Computed values

AMSET without the carriers' screening of phonons (r2SCAN's bands fitted to HSE06's, with spin-orbit coupling) run on mercury zinc telluride (HgZn3Te4) [#31] finished: electron mobility at 600 K (AMSET) = 275 cm²/Vs, thermoelectric power from AMSET for 10¹⁹ electrons/cm³ at 600 K = -126 μV K⁻¹, AMSET electron mobility along the second-best axis at 600 K = 258 cm²/Vs, intrinsic electron–polar-phonon scattering rate at 600 K = 51.0 per ps, Fröhlich scattering fraction for electrons in the impurity-free crystal at 600 K = 95 %, AMSET peak σS² along the most favourable axis divided by σS² along the least favourable axis at equal n-type doping and 600 K = 1.4